DFT results

According to rev-vdW-DF2, HCO adsorption on Ru/Si-terminated CsCl-type RuSi(110) has a shortest C–Ru bond length between adsorbate and surface of 2.01 Å, a shortest O–Ru bond length between adsorbate and surface of 2.23 Å, a d(C–H) in the adsorbate of 1.11 Å and a d(C–O) in the adsorbate of 1.25 Å. According to transition-state theory on rev-vdW-DF2//r2SCAN+rVV10, hydridodimethylaluminium adsorbed on methylated amorphous SiO2 (a model of SiOCH), with 2.8 Si-CH3 and 1.4 OH per nm² (1.45 nm² cell, gas at 10 Pa) (remark: not checked against measurements; one patch of a glass that a learned potential made; the slab may have a lower form) has a base-10 logarithm of the equilibrium fractional coverage of the intact adsorbate at 250 °C, without reactions of -4.6. At the PBEsol on HSE06 geometries level, Cl on C's site in 3C-SiC in F-43m (3C polytype, charge +2, spin 1/2, about Td symmetry, nucleus: C with 4 Si at 1.86 to 1.89 Å, 4.49 Å from the atom with the most spin, mean of 12 alike) (remark: the cell is far too small for this state) shows an isotropic ¹³C hyperfine coupling constant of 16.4 MHz, a b(¹³C) (where A∥ = a + 2b) of 0.06 MHz and a spin-up minus spin-down electron count in the atom's Voronoi cell of 0.003 electrons. At the ωB97M-V//ωB97X-D3(BJ) level, the gas-phase dissociative electron attachment e⁻ + Mo(PMe3)2 → Mo(PMe3)⁻ + PMe3 (remark: not checked against measurements) shows a thermochemical threshold at 0 K of 0.90 eV. According to r2SCAN+rVV10, TiCl4 adsorbed on fluorinated hexagonal La2O3(0001), with 15.0 F per nm² (intact molecule, surface coverage 0.83 nm^-2) (remark: one of several forms of this termination; the surface is metastable, as it has a lower form) has a distortion energy of the surface on adsorption of 0.26 eV, an adsorbate distortion energy of 0.55 eV, an interaction term of the adsorption energy, with adsorbate and surface in their deformed geometries of -1.80 eV, a change in nonlocal dispersion energy on adsorption of -0.43 eV, a change in zero-point vibrational energy on adsorption of 0.03 eV and a highest-frequency harmonic mode of the adsorbate of 460 cm-1. According to r2SCAN ΔSCF on r2SCAN+rVV10 geometries, a C atom (bonded to 2 F and C, and to 2 Mo of the surface) of intact adsorbed hexafluorobutadiene on clean (110) surface of molybdenum (surface coverage 0.89 nm⁻²) (remark: its lab check passed, but had no case like this; at best metastable, as a reacted form is lower) has a C 1s binding energy (referenced to the Fermi level, calibrated to one measured line) of 287.83 eV. According to r2SCAN-D4//ωB97X-D3(BJ), the reaction MoF3(NH2)(g) + e⁻ → MoF2(NH2)⁻(g) + F(g) (remark: not checked against measurements; a ground state's spin is unsure) has a thermochemical threshold at 0 K of 4.10 eV. According to BEEF-vdW on rescaled rev-vdW-DF2 geometries, a single Ti-for-Ni substitution 3.3 Å under the mixed Ni–Si termination of NiSi(010) (cell edges b₀ < a₀ < c₀) (remark: the same calculation in rev-vdW-DF2 missed its lab check on pure metals) has an E_sub (Ti from Ti(s), Ni to FM Ni(s)) of 1.17 eV and an E_segr from a like site at 5.0 Å depth to this site (negative if exothermic) of -0.11 eV. According to ωB97X-D3(BJ), gaseous WF5⁻ (triplet, anion of: tungsten pentafluoride) has a shortest central atom–ligand distance d(W–F) of 1.903 Å, a center-to-ligand d_max(W–F) of 1.936 Å, a minimum F-W-F angle of 80 deg and a maximum F-W-F angle of 170 deg. According to r²SCAN, interstitial hydrogen in MgO in #225 (most stable geometry for each charge state) (remark: not checked against measurements) has a V_rel (q = -1, E_F = VBM) of 11.1 Å^3, a trace of the relaxation volume tensor for q = -1, E_F at the CBM of 1.3 Å^3, a formation energy shift per percent of tensile biaxial (001) strain, q = -1, at E_F = E_V of -161 meV/% and a dE_f/dε (uniaxial stress ∥ [110], tensile ε > 0, q = -1, E_F = E_VBM) of -76 meV/%. At the r²SCAN level, the hydrogen–silicon complex (H_i–Si_Ga) in monoclinic Ga2O3 (charge 0, at a 4-fold site of Ga, C1 symmetry, atom: the defect's H, with 1 Si and 1 Ga as neighbours) shows an on-site force constant along the stiffest axis (all other atoms fixed) of 13.4 eV/Å², a middle eigenvalue of the on-site force-constant matrix with all other atoms held fixed of 9.61 eV/Å², an on-site force constant along the softest direction (all other atoms fixed) of 5.06 eV/Å² and a ΔZPE (H − D, harmonic approximation) of 84 meV. According to GGA-PBEsol, HfO2:Sr (3.12 cat%) in the monoclinic P21/c phase with compensating V_O on 1.56% of sites (epitaxially strained to the (001) plane of the polar phase at 0% biaxial strain, in its own lowest-energy orientation, single Hf31SrO63 SQS) (remark: not checked against measurements) has a one third of the trace of the static dielectric tensor at fixed strain of 18.3, an out-of-plane static permittivity at fixed strain, long axis along the film normal and twofold axis in plane of 15.6, a mean electronic dielectric constant of 4.92, a smallest eigenvalue of the static ε_r tensor at zero strain change of 15.2, a second-largest principal static permittivity at constant strain of 19.7 and a largest eigenvalue of the static dielectric tensor at fixed strain of 20.1. At the r2SCAN+rVV10 level, a vacuum-separated ZrO2 (100) slab containing 12 cation planes and constructed from the antipolar orthorhombic structure (space group Pbca) (hkl relative to a 10.1 Å × 5.3 Å × 5.1 Å cell, unpassivated) (remark: not checked against measurements) shows a ⟨M–O⟩ bond length of 2-coordinated surface O atoms of 1.99 Å, a mean net Bader charge of surface O coordinated to 2 metal atoms of -1.23 e, a ⟨M–O⟩ bond length of 4-coordinated surface O atoms of 2.23 Å and a mean net Bader charge of surface O coordinated to 4 metal atoms of -1.37 e. At the r²SCAN level, C54 TiSi2(001) with one adsorbed C atom per cell (157 Å² surface cell, with a the shortest axis and c the longest) (remark: the bare face reconstructs in this cell) shows an average Si-C bonding distance, added atoms to substrate atoms of 1.78 Å and an average Ti-C bonding distance, added atoms to substrate atoms of 2.31 Å. At the r2SCAN+rVV10 level, tetrakis(dimethylamido)hafnium adsorbed on a full inhibitor layer of trichloro(propyl)silane (bound by Si(nPr)Cl3 → SiC3H7Cl* + 2 Cl*; 1.3 per nm²), less one molecule per cell, on bare ruthenium(0001) (lateral cell area: 1.57 nm²) (remark: not checked against measurements; the inhibitors move aside, over an unknown barrier) shows a molecular ΔE_ads (negative for binding) of -4.05 eV. At the HSE06 on r2SCAN geometries level, an In atom (neighbours O at 2.08, 2.09, 2.11 and 2.12 Å; H at 2.00 Å; nearest metal Zn at 3.13 Å; 2.0 Å from the defect) at an O vacancy holding two H (charge +1; as two H on metals; the missing O was bonded to 2 In and 1 Ga; nearest metals Ga at 1.7 Å, In at 2.0 Å, In at 2.4 Å, Ga at 3.3 Å and Zn at 3.9 Å) in reduced-density amorphous InGaZnO4 (ρ = 4.75 g cm⁻³) (remark: a learned potential made the glass; the structure isn't a minimum in HSE06; this method's Ga and In couplings were 30 to 70% too small in two measured radicals; the isotropic part lacks core polarization; this form is never the stable one in HSE06) shows an isotropic hyperfine interaction with the indium-115 nucleus of -56.6 MHz, a ¹¹⁵In hyperfine coupling tensor principal component (smallest in magnitude) of -55.4 MHz, a principal value of A(¹¹⁵In) with the second-largest magnitude of -56.8 MHz and a ¹¹⁵In hyperfine coupling tensor principal component (largest in magnitude) of -57.5 MHz.